Computed values

According to DFT-HSE06, an Er atom occupying a Mg lattice site in ordered Mg0.75Cd0.25Te (P-43m) (alloy with an ordered atomic arrangement) (remark: the carriers may be the host's own; spin-orbit coupling matters here, and is left out; the host's gap may be too narrow; this method missed its lab check; 4f levels left out) has a (+1/-1) thermodynamic transition level above the valence band edge of 2.54 eV and a (+1/-1) thermodynamic transition level below the conduction band edge of 0.22 eV.

At the PW6B95-D3(BJ)//ωB97X-D3(BJ) level, Ni(tmeda)Cl2 + OH → Ni(CH3N(CH2)CH2CH2N(CH3)CH3)Cl2 + H2O in the gas phase (tmeda: tetramethylethylenediamine) (remark: the same calculation in ωB97M-V missed its lab check on transition metals' reaction enthalpies; spin-contaminated) shows a H(products) − H(reactants) at 298 K of -151.4 kJ/mol.

According to DFT-HSE06, the Al–Fe complex (Al_{Ga}–Fe_{Ga}) in beta-Ga2O3 (charge 0, spin 5/2, on the Ga site with 6 O at a mean 2.00 Å and the Ga site with 6 O at a mean 2.00 Å, about C1 symmetry, nucleus: O with 2 Ga at 1.87 to 2.01 Å, 1 Al at 2.00 Å and 1 Fe at 2.13 Å, 2.13 Å from the atom with the most spin) has a smallest-magnitude principal value of the ¹⁷O hyperfine tensor of -6.51 MHz, an oxygen-17 hyperfine interaction tensor eigenvalue with the middle absolute value of -6.58 MHz, a ¹⁷O A-tensor eigenvalue of largest magnitude of -14.5 MHz and a core-polarization contribution to the ¹⁷O isotropic hyperfine coupling constant of 1.88 MHz.

According to r2SCAN+rVV10, cubic (B1) Al0.75Sc0.25N with 8.33% cation-site Ti and 8.33% anion-site C substitution (cell and ions relaxed to zero stress, single Al32Sc12Ti4C4N44 SQS cell) (remark: this method missed its lab check) has an energy referenced to the wurtzite polymorph of 118.1 meV per formula unit.

According to rev-vdW-DF2, the band of the rock of CH3 bonded to C (mixed with the C-C stretch of CH3 bonded to C; 2 modes per cell) at the reacting site after the step O-H* + Ru(EtCp)2 → O-Ru(EtCp)* + EtCpH on hydroxylated α-Al2O3(0001) slab bearing 15.3 bridging OH per square nanometer of surface (A_cell = 1.4 nm²) (remark: such values missed their lab check in r2SCAN+rVV10; the product may have lower forms) has an intensity-weighted band centre (harmonic) of 1053 cm-1.

According to optB88-vdW on rev-vdW-DF2 geometries, an ordered monolayer of the carboxylic acid C3H6O2 (R-COOH → RCOO* + ½ H2, R = ethyl) on pristine (111) facet of Pt (5 molecules per square nanometre, with 1 in the computational cell) (remark: not checked against measurements; noisy by about 0.05 eV) has a work function of the surface without the monolayer of 6.01 eV.

According to ωB97X-D3(BJ), the transition state for conversion of W(NH2)2Cl4 and NH3 into W(NH2)3Cl3 and HCl by homogeneous vapor-phase protonolysis (step 1 of 2 on the singlet surface) has a d(W–Cl) for the bond broken by the reaction of 3.60 Å, a Mayer bond order of the reaction's scissile W–Cl bond of 0.19, a d(H–N) for the bond broken by the reaction of 1.06 Å, a Mayer bond order of the reaction's scissile H–N bond of 0.81, a separation of the tungsten and nitrogen atoms between which the reaction forms a bond of 2.20 Å and a MBO(W–N) for the bond formed during the reaction of 0.65.

At the LAK on r2SCAN geometries level, an O atom (bonded to 3 In and 1 Ga; 3.95 Å from the defect) at interstitial H (charge -1; as a hydroxyl; nearest metals In at 2.7 Å, In at 2.7 Å, In at 2.7 Å, In at 2.8 Å and Ga at 3.1 Å) in amorphous oxide with a metal composition of In:Ga:Zn = 3:1:1 (remark: such values missed their lab check; a learned potential made the glass; metals trap two of the electrons, and in HSE06 such forms are almost never as stable as charge +1; includes a lasting rearrangement of the glass) shows a ¹⁷O QCC (C_Q) of 2.85 MHz.